Calculations on Na2ZrGe2O7 (P-1) with PBEsol, fully quasi-harmonic yield a PBEsol orientation-averaged coefficient of linear thermal expansion α at room temperature in the full quasiharmonic approximation of 10.4 ppm/°C.